Compound  Space group  System  Functional  Remark  Result
In2 Rh1  I4/mcm  (1 0 1) slab, 6.4-Å-thick slab  PBEsol  doubtful: the cells may differ in a second way, such as a distortion that only some of them made, so their differences needn't come from the stated change  surface energy 1.0 J/m2
Ru4Al5Ge  Cmmm  -  PET-OMat-S (machine-learned potential)  -  mean atomic volume 14 Å^3/atom
Au1 Sn1 Zr6  Pm3̄  Sb substituting for Sn, sublattice concentration 1/4  optB88-vdW  doubtful: it includes the strain energy of another functional's geometry  substitutional energy -0.2 eV
Hf1 N4 Ti2 Zr1  P4mm  -  r²SCAN  -  lattice parameter along the a axis 3.129 Å; unit-cell parameter c 8.830 Å
Al2 As2 In1 N1  I4̄m2  neutral As self-interstitial, 30-atom supercell, elemental reference states  TPSS  doubtful: it includes the strain energy of another functional's geometry  formation energy 0.3 eV
Bi1 O12 Sc6  R3̄  (101̄1) slab, 11.9-Å-thick slab  PBEsol  -  surface energy 1.3 J/m2
Cd4 Pb1 Se1 Te4  Fmmm  -  r²SCAN  -  mean atomic volume 28 Å^3/atom
La2 Rh1 Sn4  Amm2  (1 1 0) slab, 6.5-Å-thick slab  PET-OMat-S (machine-learned potential)  -  surface energy 0.7 J/m2